Calculated properties

Task: estimate the r2SCAN result for an O atom (bonded to 2 In, 1 Ga and 1 Zn; 3.48 Å from the defect) at an O vacancy (charge 0; the missing O was bonded to 1 In and 2 Ga; nearest metals Ga at 1.4 Å, Ga at 1.5 Å, In at 2.3 Å, In at 3.3 Å and In at 3.7 Å) in amorphous InGaZnO4 (cooled at 270 K/ps) (remark: not checked against measurements; a learned potential made the glass; includes a lasting rearrangement of the glass; with the core hole its sign may differ).
Answer: initial-state O 1s core-level shift (CLS) from the mean O binding energy in the defect-free film 0.53 eV and initial-state oxygen 1s core-electron binding energy minus that of the same atom without the defect 0.14 eV